Calculated properties

Compound & Space group & Functional & Computed energy gap [eV] \\
\hline
Cs$_{2}$ClI & P4/mmm, No. 123 & HSE03 & 5.03 \\